Simulation summary

With r²SCAN+rVV10, we obtain for a free-standing (100) film of 6 cation layers cut from monoclinic (P21/c) HfO2 (with 1 × (O replaced by 2 Cl) on each face per 27 Å² cell) (remark: not checked against measurements; the k-mesh can miss a band edge) a mean IE of the two faces of 8.19 eV, an average electron affinity (EA) of the top and bottom surfaces of 3.96 eV and a computed E<sub>g</sub> (counting any surface states) of 4.2 eV.
Calculations on a freestanding ZrO<sub>2</sub> membrane with (011) faces and 8 cation layers, derived from the polar oIII polymorph (Pca2_1) (polarization along c, H<sub>2</sub>O adsorbed on both sides, 2 per side per 38 Å² surface cell) with one-shot HSE06 on r²SCAN+rVV10 orbitals and geometries (remark: this method missed its lab check; it may have no barrier to the lower form; sensitive to the arrangement of H; only metastable; the k-mesh can miss a band edge) yield an ionisation potential from the bulk valence band maximum at the positively polarised face of 5.61 eV and an ionization energy from the bulk VBM at the negative polar surface of 7.67 eV.
Calculations on an m-Hf<sub>0.5</sub>Zr<sub>0.5</sub>O<sub>2</sub> (010) slab in vacuum (P21/c, 6 cation layers) (alternating planes of hafnium and zirconium, uptake of 3 H<sub>2</sub>O per 27 Å² cell on each face) with r²SCAN+rVV10 (remark: the same calculation in HSE06 missed its lab check; some molecules are loosely bound and turn easily; sensitive to the arrangement of H; the k-mesh can miss a band edge) yield an ionization energy from the bulk VBM at the surface with the higher vacuum level of 5.79 eV and a bulk-referenced ionization potential on the side with the lower vacuum level of 5.72 eV.